DFT results

r2SCAN+SOC gives B2 PdMn (Pm-3m) (ε_biax = -2.4% in the (001) plane) (remark: not the ground state) a net magnetic moment μ of 2.31 Bohr magnetons per atom.
LDA gives CuNi3 (I4/mmm) a net magnetic moment μ of 0.35 Bohr magnetons per atom.
PBEsol gives Mn2FeAl3 (P4/mmm) (+4.5% shear strain between [001] and [110]) a net magnetic moment μ of 0.69 Bohr magnetons per atom.
LDA predicts that Fe4TiTa (F-43m) (constrained to the HfTiFe4 lattice) has a net magnetic moment μ of 0.96 Bohr magnetons per atom.
MVS gives Al3FeZr2 (R-3m) a net magnetic moment μ of 0.33 Bohr magnetons per atom.
HSE06 predicts that zircon-type GdAsO4 (under +2.25% shear between [110] and [001]) has a net magnetic moment μ of 1.17 Bohr magnetons per atom.
HSE12 predicts that V3Ba2O9 (P21) (ε_biax = +0.5% in the (001) plane) has a net magnetic moment μ of 0.07 Bohr magnetons per atom.
PBEsol predicts that In2AlCo4Ge (Pmmm) has a net magnetic moment μ of 0.23 Bohr magnetons per atom.
LDA predicts that NbNi2 (P6/mmm) (on the lattice of MoNi2) has a net magnetic moment μ of 0.00 Bohr magnetons per atom.
optB88-vdW predicts that HfNi3 (Pm-3m) (on the lattice of HfIr3) has a net magnetic moment μ of 0.00 Bohr magnetons per atom.
HSE06 predicts that CoNiS2 (P-4m2) (remark: not the ground state) has a net magnetic moment μ of 0.72 Bohr magnetons per atom.
BEEF-vdW predicts that Pt2MnMg (Cmmm) has a net magnetic moment μ of 1.11 Bohr magnetons per atom.
r2SCAN+rVV10 gives HgMn3Te4 (Pm) (remark: not the ground state) a net magnetic moment μ of 1.88 Bohr magnetons per atom.
WC predicts that Co2LaGe2 (I4/mmm) (constrained to the LaAu2Ge2 lattice) has a net magnetic moment μ of 0.32 Bohr magnetons per atom.
PBEsol gives VWS3Se (P3m1) (ε_biax = +0.5% in the (0001) plane) a net magnetic moment μ of 0.12 Bohr magnetons per atom.
LDA predicts that AuNi2Pt3 (P4/mmm) (at p = 7.5 GPa) has a net magnetic moment μ of 0.20 Bohr magnetons per atom.
WC predicts that Mn3V2Si (R-3m) (remark: doubtful) has a net magnetic moment μ of 0.46 Bohr magnetons per atom.
r²SCAN predicts that AlCo2FeC (P4/mmm) has a net magnetic moment μ of 0.79 Bohr magnetons per atom.
PBEsol gives PdNi5V2 (I4/mmm) a net magnetic moment μ of 0.27 Bohr magnetons per atom.
HSE06 gives InFe2Mn (Fm-3m) (remark: not the ground state) a net magnetic moment μ of 2.63 Bohr magnetons per atom.
PBEsol+SOC gives Co2W (Immm) a net magnetic moment μ of 0.26 Bohr magnetons per atom.
PBEsol predicts that AuMg2Eu (Cmcm) has a net magnetic moment μ of 1.76 Bohr magnetons per atom.
optB88-vdW+U gives Cu2CoSrO4 (P4/mmm) a net magnetic moment μ of 0.32 Bohr magnetons per atom.
r2SCAN+SOC predicts that OsRbF6 (R-3m) has a net magnetic moment μ of 0.36 Bohr magnetons per atom.